Computed values

According to r²SCAN, Cd₅MgS₆ (Cm) has an avg. NN distance at the Mg site (4 neighbors) of 2.451 angstrom.
According to PBEsol, Mg₂Zn₂STe₃ (Pm) has an avg. NN distance at the Mg site (4 neighbors) of 2.691 angstrom.